Simulation summary

r²SCAN run on Ga₂OsO₆ (No. 136) finished: volume = 10.2 Å³ per atom
r²SCAN run on LiTlNbF₆ (No. 163) finished: volume = 16.8 Å³ per atom
r²SCAN run on Nb₅Rh₆Ga (No. 71) finished: volume = 15.4 Å³ per atom
r²SCAN+U+rVV10 run on ordered Rb₀.₅Li₀.₅MnI₄ (No. 147) finished: volume = 37.7 Å³ per atom